Simulation summary

Boltzmann equation in r2SCAN+U+rVV10 run on K2Cu3Ge5O14 (space group P-1, No. 2) (remark: without scattering by spins) finished: phonon thermal conductivity at 300 K in the direction of poorest heat conduction, from r2SCAN+U with van der Waals interactions = 1.39 W/mK, κL,max/κL,min (300 K, r2SCAN+U+vdW) = 2.38, directionally averaged lattice thermal conductivity κ_lat at 300 K from r2SCAN+U with van der Waals corrections = 2.42 W/mK
Boltzmann equation in r2SCAN+U+rVV10 run on double perovskite Sr2CuTeO6 (remark: without scattering by spins) finished: phonon thermal conductivity at 300 K in the direction of poorest heat conduction, from r2SCAN+U with van der Waals interactions = 2.82 W/mK, ratio of κph along the most conductive direction to that along the least conductive (300 K, Boltzmann equation, r²SCAN+U) = 1.26, κl,avg (300 K, phonon BTE, r2SCAN+U) = 3.31 W/mK
Boltzmann equation in r2SCAN+U+rVV10 run on BiCu3Co4O12 (space group Im-3, No. 204) (remark: without scattering by spins) finished: phonon thermal conductivity at 300 K in the direction of poorest heat conduction, from r2SCAN+U with van der Waals interactions = 8.49 W/mK, ratio of κph along the most conductive direction to that along the least conductive (300 K, Boltzmann equation, r²SCAN+U) = 1.00, κl,avg (300 K, phonon BTE, r2SCAN+U) = 8.49 W/mK